Computed values

Calculations on WMn$_2$Si (tungsten manganese silicide) (space group Fm$\bar{3}$m) with BLYP yield a theoretical VBM–CBM gap of 0.0 eV.
Calculations on BiCs$_2$OF$_5$ (space group I4mm) with r2SCAN+D3(BJ)-ATM yield a theoretical VBM–CBM gap of 2.4 eV.